the surface reaction CHCCHCHCCH_ads → CHCCHCHC_ads + CH_ads over W(110) was studied in rev-vdW-DF2 (remark: this method missed its lab check), where its activation barrier from the adsorbed reactant equals 1.00 eV and its energy of the transition state relative to the gas-phase reactant equals -7.62 eV.